Compound & Case & Functional & Remark & log₁₀ of the uptake-rate ratio of oxidized Ru to SiO2 at 150 °C & log₁₀ of the uptake-rate ratio of oxidized Ru to SiO2 at 250 °C & log₁₀ of the uptake-rate ratio of oxidized Ru to SiO2 at 350 °C \\
\hline
RuO2/Ru(0001) with a disordered oxide layer carrying 3.8 OH per nm² (model native Ru oxide) vs a-SiO2 (4.1 OH nm⁻²) & initial uptake of dichlorobis(cyclopentadienyl)hafnium with no inhibitor, precursor supplied at 10 Pa & transition-state theory on rev-vdW-DF2//r²SCAN+rVV10 (no better than guessing on published processes) & this method missed its lab check on sticking probabilities; first steps on ideal surfaces, not a film's selectivity; one patch of a glass that a learned potential made; the reference surface relaxed to a lower form; the slab has a lower form; this approach missed its lab check on selectivity; uptake on SiO2 may be too low & 3.8 & 4.2 & 4.1 \\